First-principles data

At the r2SCAN with spin–orbit coupling level, holes in rock-salt LaP (space group Fm-3m) (remark: The undoped crystal's own electrons and holes change the coefficient by 10 μV/K or more up to 10¹⁹ per cm³ at 300 K, up to 10²⁰ at 600 K and up to 10²⁰ at 900 K, and the second set's often at heavier doping and lower temperature too. Those values, of which some even have their sign reversed, hang on the gap, and on giving electrons and holes the same relaxation time. r2SCAN usually makes a gap too narrow. HSE06 gives these bands a gap of 0.07 eV) shows a maximum PF/τ at 300 K with a Seebeck coefficient of at least 100 μV/K in magnitude of 12 ×10¹⁰ W/(m K² s).
According to r2SCAN with spin–orbit coupling, free carriers (electrons) in perovskite sodium magnesium fluoride (space group Pnma) has a peak τ-scaled power factor σS²/τ at 300 K of 3.1 ×10¹⁰ W/(m K² s), a peak τ-scaled power factor σS²/τ at 600 K of 8.7 ×10¹⁰ W/(m K² s) and a peak τ-scaled power factor σS²/τ at 900 K of 16 ×10¹⁰ W/(m K² s).
According to r2SCAN, CaZnSiO4·H2O (space group Cc) (at 300 K) has a lattice thermal conductivity of 4.4 W m⁻¹ K⁻¹, a lattice thermal conductivity κ_pure of isotopically pure material of 4.5 W m⁻¹ K⁻¹, a κL at 100 nm grain size of 3.1 W m⁻¹ K⁻¹, a thermal diffusivity α (lattice only) of 1.8 mm²/s, an isochoric heat capacity per unit volume of 2.40 MJ/(m³ K) and a heat-capacity-weighted anharmonic phonon linewidth as a percentage of frequency of 2.2.
According to HSE06 with spin–orbit coupling, p-type carriers in monoclinic Ag₂As₃ (space group C2/m) has a peak τ-scaled power factor σS²/τ at 300 K of 19 ×10¹⁰ W/(m K² s), a peak τ-scaled power factor σS²/τ at 600 K of 42 ×10¹⁰ W/(m K² s) and a peak τ-scaled power factor σS²/τ at 900 K of 59 ×10¹⁰ W/(m K² s).
According to HSE06 with spin–orbit coupling, p-type carriers in orthorhombic Mg₃Ti₂O₇ (space group Cmc2₁) has a Seebeck coefficient α for a doping density of 1e+18/cm³ at 300 K of 625 μV K⁻¹, a Seebeck coefficient α for a doping density of 1e+19/cm³ at 300 K of 428 μV K⁻¹, a Seebeck coefficient α for a doping density of 1e+20/cm³ at 300 K of 235 μV K⁻¹ and a Seebeck coefficient α for a doping density of 1e+21/cm³ at 300 K of 77 μV K⁻¹.
According to r2SCAN, half-Heusler HoAuSn (remark: may be too low, without LO-TO splitting) has a largest phonon frequency in the Brillouin zone of 159 cm⁻¹.
At the r2SCAN and r2SCAN+rVV10 level, orthorhombic ordered Hg₀.₂₅Zn₀.₇₅Se (space group Pmn2₁) shows a highest infrared-active longitudinal optical mode frequency of 244 cm⁻¹.
At the r2SCAN+U level, tetragonal CaCrF₄ (space group I4/mcm) (for T = 300 K) shows a cutoff frequency for 50% of the phonon heat transport of 67 cm⁻¹ and a cutoff frequency for 90% of the phonon heat transport of 232 cm⁻¹.
According to r2SCAN, monoclinic FeAs₄ (space group C2/m) (for T = 600 K) has a median MFP of heat-carrying phonons of 31 nm, a median vg of heat-carrying phonons of 2.8 km s⁻¹ and a median lifetime of heat-carrying phonons of 11 ps.
At the r2SCAN level, AgInMoO5 (space group C2/c) (remark: has imaginary modes; without LO-TO splitting) shows an ω_max(Γ) of 914 cm⁻¹.
At the r2SCAN level, orthorhombic Ba₄GaSbO₈ (space group Cmmm) shows a distance to the convex hull of 0.0 meV/atom, an energy of cohesion of 5.18 eV atom⁻¹, a crystal density of 6.54 g cm⁻³ and a formation energy with SOC of -2.589 eV atom⁻¹.
At the r2SCAN+U level, orthorhombic FeAlO₃ shows a largest phonon frequency in the Brillouin zone of 847 cm⁻¹, a frequency of the highest longitudinal optical (LO) mode at the Γ point of 837 cm⁻¹, an average phonon wavenumber of 430 cm⁻¹, a Debye temperature from the mean phonon frequency of 825 K, a largest gap in the phonon spectrum of 0 cm⁻¹ and a vibrational energy at 0 K of 80.0 meV/atom.